Computed values

Formula & Space group & System & expt. & Theory & Remark & Result \\
\hline
zinc-blende silver(I) iodide & - & - & band gap 2.8 eV (zincblende) & DFT-LDA & - & calculated smallest direct gap 1.272 eV \\
Al-Cu compound AlCu & P4/mmm & - & - & DFT (PBE) & without LO-TO splitting & top optical phonon 253 cm-1 \\
Mg₃ZnCd₂S₃Se₃ & Cm & uniaxial [010] strain of +3%, laterally clamped & - & HSE06@PBE & - & calculated band gap 2.47 eV \\
Ti₂V₂Si₃Pd & Pmmm & same cell size and shape as Ti₂V₂Si₃Ge & - & DFT (PBEsol) & - & density of states within about 0.2 eV of the Fermi level 0.652 states/eV per atom \\
In2Al2GaP5 & C2 & - & - & GFN1-xTB (tight binding) & - & shear modulus (Hill average) 32.70 GPa; Young's modulus (Hill average) 85.00 GPa \\
ordered Sn₀.₅Si₀.₅O₂ & P2 & - & - & r2SCAN meta-GGA & - & hole mass (harmonic mean over directions) 2.947 m_e \\
NiAs-type barium monoxide & P6₃/mmc & (0001)-plane biaxial strain: +1%, cell clamped out of plane & - & PBE+SOC & - & energy relative to the unstrained cell 2.276 meV/atom; mean in-plane stress, positive in tension 1.704 GPa \\
Ag-Pb-Sn compound AgPbSn & Fmmm & - & - & r2SCAN meta-GGA & - & lattice constant a 5.779 Å; lattice constant b 9.941 Å; lattice constant c 10.45 Å; density 9.602 g/cm³; mean distance to the nearest neighbour 3.011 Å \\
vanadium diarsenide & P6₂22 & same cell size and shape as VSi₂ & - & DFT (PBEsol) & - & mean distance to the nearest neighbour 2.477 Å; mean distance from the As site to its 10 nearest neighbours 2.558 Å \\
Mn-Fe-Pd-Pt compound MnFe₃Pd₂Pt₂ & P4mm & uniaxial [001] strain of -3.6%, laterally clamped & - & DFT (PBE) & - & net moment 1.75 μB/atom \\
PdNiGe₂ (palladium nickel germanide) & P2₁/m & - & - & r²SCAN+rVV10 & doubtful: it includes the strain energy of another functional's geometry & energy of formation -0.35 eV/atom \\
Rb₂AgInCl₆ double perovskite & Fm-3m & biaxially strained by -1% in the (001) plane & - & HSE06@PBE & - & calculated smallest direct gap 2.262 eV \\
SiGe3 & P-4m2 & - & - & r²SCAN+rVV10 & - & calculated band gap 0.57 eV \\
AuCuSnBi & Pmm2 & - & - & DFT (PBEsol) & doubtful: it includes the strain energy of another functional's geometry & energy of formation -0.03 eV/atom \\
CuCo₂CrO₄ (copper cobalt chromium oxide) & C2/m & (001)-plane biaxial strain: +1%, cell clamped out of plane & - & DFT-LDA & - & net moment 0.51 μB/atom \\
Pb2AlNbO6 & P4/mmm & +2.4% biaxial strain in the (110) plane & - & MACE-MPA-0 (machine-learned potential) & - & energy relative to the unstrained cell 13.29 meV/atom; mean in-plane stress, positive in tension 6.712 GPa \\
ordered AsSbSe₁.₅Te₁.₅ & Cm & - & - & PBEsol+D3(BJ) & doubtful: the gap is so narrow that the bands may be crossed or inverted & calculated band gap 0.04 eV \\
ordered Mg₀.₅Hg₀.₅Se & P3m1 & -2.25% axial strain in the [1-100] direction & - & r2SCAN meta-GGA & without LO-TO splitting & top optical phonon 274 cm-1 \\
Ba₃ZrTi₂O₉ (barium zirconium titanium oxide) & Cmmm & uniaxial [100] strain of +1.6%, laterally clamped & - & DFT (PBE) & doubtful: the result may have an error that comes from the set-up or the analysis & mean electron mass 0.69 m_e \\
Ta5C3 & P63/mcm & - & - & DFT (PBEsol) & - & density 15.90 g/cm³; mean distance to the nearest neighbour 2.308 Å; lattice constant a 6.688 Å; lattice constant c 5.072 Å; mean distance from the C site to its 11 nearest neighbours 2.545 Å \\
ordered CdSe₀.₅Te₀.₅ & R3m & biaxially strained by -1.5% in the (0001) plane & - & DFT (PBEsol) & - & lowest optical phonon at the zone centre (negative if imaginary) 27.00 cm⁻¹ \\
Cu-Co-Ni compound Cu₂Co₅Ni & P4/mmm & - & - & DFT (PBEsol) & - & density 9.383 g/cm³; mean distance to the nearest neighbour 2.438 Å; lattice constant a 2.442 Å; lattice constant c 14.26 Å; mean distance from the Cu site to its 12 nearest neighbours 2.494 Å \\
TaSiC₂ & P3m1 & biaxially strained by -1% in the (0001) plane & - & DFT (PBE) & - & strain normal to the (0001) plane 0.555 % \\
TaW₂MoS₈ (tantalum tungsten molybdenum sulfide) & P3m1 & +1.5% axial strain in the [1-100] direction & - & PBE+D3(BJ) & - & density of states within about 0.4 eV of the Fermi level 0.173 states/eV per atom; energy relative to the unstrained cell 2.555 meV/atom; uniaxial stress, positive in tension 3.168 GPa \\